| crystal | system | method | remark | result |
|---|---|---|---|---|
| CoH(PF3)4(ad) → Co(PF3)4(ad) + H(ad) on Co/Si-terminated CoSi(100) precovered with 3.8 × 10¹⁴ I atoms/cm² | surface cell area 1.56 nm² | r²SCAN+rVV10//rev-vdW-DF2 | the same calculation in rev-vdW-DF2 missed its lab check on clean surfaces' barriers; the search may have missed a lower arrangement of the layer; the slab's lower magnetic state isn't used | activation energy from the adsorbed reactant 0.82 eV |
| MoI4_ad on the Si-terminated (112) facet of tetragonal MoSi2 in the presence of 16.9 preadsorbed silicon atoms per nm² | surface cell area 1.24 nm² | rev-vdW-DF2 | this method missed its lab check on clean surfaces; the surface itself rearranges; the layer rearranges into a lower form than its reference; the layer has a lower arrangement that the search missed | binding energy to the surface (negative if bound) -3.55 eV |